When ε-Ag3Sn ((010) plane strained biaxially by +1.6%) is calculated with GGA-PBE, the longest distance from Ag to its first shell of neighbours is 3.111 Å and the strain normal to the (010) plane is -1.459 %.

We ran GGA-PBEsol on orthorhombic Ag3Cu3Sn2 intermetallic in Pmm2 (at 5 gigapascals) and found that its longest distance from Ag to its first shell of neighbours is 2.959 Å and its change in volume is -3.962 %.

When CoAgSi2 in Pmn21 (at 1.5 GPa) is calculated with GGA-PBEsol, the longest distance from Ag to its first shell of neighbours is 3.071 Å and the change in volume is -1.183 %.

When orthorhombic silver antimonide Ag3Sb in Pmm2 ((100) plane strained biaxially by +2%) is calculated with r²SCAN, the longest distance from Ag to its first shell of neighbours is 3.256 Å and the strain normal to the (100) plane is -2.132 %.